HfTiVInC (Pmmm)
functional: GGA-PBEsol
remark: doubtful: the cell and its end members may not have kept one structure
energy of mixing from HfTi2InC and HfV2InC in the P4/mmm structure: -16.50 meV/atom